First-principles data

We ran DD-PBE0 on HSE06 geometries on Au on Si's site in zinc-blende SiGe [F-43m] (an ordered alloy, charge 0, spin 1/2, about Cs symmetry, nucleus: Ge with 3 Si at 2.38 to 2.41 Å and 1 Au at 2.51 Å, with the most spin, mean of 2 alike) (remark: not the lowest state that a search found; the ground state is unsure; sensitive to the k-mesh) and found that its Voronoi spin population of the atom is 0.154 electrons.